Computed values

Ge on In's site with added H near the interface of amorphous HfO2 on amorphous In2O3, 3.1 Å into the amorphous In2O3 from interface 1
functional: TASK
remark: one site in one model; the glass itself may hold the carrier; the same calculation in HSE06 missed its lab check
thermodynamic transition level ε(+4/+2) relative to the valence band maximum of amorphous In2O3: 0.58 eV